DFT results

When Zr2InC [R3m, rhombohedral] is calculated with PET-OMAD-S (machine-learned potential), the elastic constant C44 is 61.62 GPa, the Poisson's ratio (Hill average) is 0.236, the longitudinal speed of sound in a polycrystal is 5.331 km/s, the transverse speed of sound in a polycrystal is 3.132 km/s and the elastic Debye temperature is 395.2 K.
When NiCo2Ga3 [P4/mmm, tetragonal] is calculated with PET-OMat-S (machine-learned potential), the elastic constant C44 is 94.07 GPa, the Poisson's ratio (Hill average) is 0.348, the longitudinal speed of sound in a polycrystal is 5.190 km/s, the transverse speed of sound in a polycrystal is 2.506 km/s and the elastic Debye temperature is 365.0 K.